* NaLaTi2O6 (I-42m), +4.5% shear strain between [110] and [001]: SevenNet-0 (machine-learned potential) elastic strain energy 3.001 meV/atom, stress in shear 3.396 GPa
* TaNbMo2Se8, sheet, +1.5% uniaxial strain in its plane, at right angles to a shortest lattice vector: SevenNet-l3i5 (machine-learned potential) elastic strain energy 1.508 meV/atom, uniaxial stress (tension positive) 0.961 N/m
* Ba3SnTi2O9 (P4/mmm), +0.8% uniaxial strain along [001]: rigid-ion Morse (force field) elastic strain energy 0.427 meV/atom, σ (uniaxial, tension positive) 1.284 GPa
* VMoO5 (P4/n), +2.4% [001]/[110] shear strain: PBEsol (remark: doubtful) elastic strain energy 0.403 meV/atom, stress in shear 0.390 GPa
* Zr3TiO8 (Amm2), -1% uniaxial deformation along [100]: PBE elastic strain energy 0.534 meV/atom, σ (uniaxial, tension positive) -1.410 GPa
* Ni2AgSn (Fm-3m), +2.4% biaxial strain in (111), no Poisson relaxation: revPBE (remark: doubtful: it includes the strain energy of another functional's geometry) elastic strain energy 3.173 meV/atom
* RbAgGeF6 (P3m1), +1.6% [0001] uniaxial strain, lateral dimensions fixed: LDA (remark: doubtful: it relaxed to a cell whose proportions differ from the given one's by over 8%) elastic strain energy 0.339 meV/atom, σ (uniaxial, tension positive) 0.453 GPa
* BN, sheet, +0.75% biaxial strain in its plane: GFN1-xTB (tight binding) elastic strain energy 3.424 meV/atom, average in-plane stress σ2D (+ tensile, − compressive) 2.645 N/m